Within r²SCAN with HSE06's opening, an a-SiO$_2$/mostly crystalline HfO$_2$ interface with a 50/50 Ra/Zr mixed-oxide layer at 10.9×10¹⁴ cations per cm² (remark: a learned potential made the glass; this method failed its lab check) is found to have a computed slab bandgap of 4.644 eV.
the GaN–a-HfSiO$_4$ interface was studied in r²SCAN (remark: a learned potential made the glass), where its gate dielectric density equals 5.170 g/cc and its high-frequency dielectric constant of the insulator equals 2.932.
the GaN–a-Zn$_{0.6}$Ti$_{0.4}$O$_{1.4}$ interface was studied in r²SCAN with hybrid band edges (remark: a learned potential made the glass), where its hole barrier from GaN into Zn$_{0.6}$Ti$_{0.4}$O$_{1.4}$ equals 0.947 eV.
Within r²SCAN+rVV10, NbAs$_2$(20$\bar{1}$) (C2/m) grown on MoB(001) (I4$_1$/amd) is found to have a work per unit area to separate the interface into two free surfaces of 2.37 J m⁻², a shortest nearest-neighbour distance across the interface of 2.12 angstrom and a CPD of 0.36 eV.
Within r²SCAN+rVV10, AgSbF$_6$(110) (Ia$\bar{3}$) grown on CsPbF$_3$(110) (Pm$\bar{3}$m) is found to have a work per unit area to separate the interface into two free surfaces of 0.56 J m⁻², a shortest nearest-neighbour distance across the interface of 2.22 angstrom and an interfacial dipole shift of 1.42 eV.
Within r²SCAN+rVV10, MnAs(10$\bar{1}$0) (P6$_3$/mmc) grown on PtO$_2$(010) (Pnnm) (remark: this method failed a lab check: work of separation) is found to have a work per unit area to separate the interface into two free surfaces of 2.80 J m⁻².
Within r²SCAN+rVV10, Ta$_4$AlC$_3$(0001) (P6$_3$/mmc) grown on BaS$_3$(100) (P$\bar{4}$2$_1$m) (remark: this method failed a lab check: work of separation) is found to have a work per unit area to separate the interface into two free surfaces of 3.69 J m⁻².
Ni(111) (Fm$\bar{3}$m) grown on SrZn$_2$P$_2$(0001) (P$\bar{3}$m1) was studied in r²SCAN+rVV10 (remark: this method failed a lab check: work of separation), where its work per unit area to separate the interface into two free surfaces equals 2.18 J m⁻².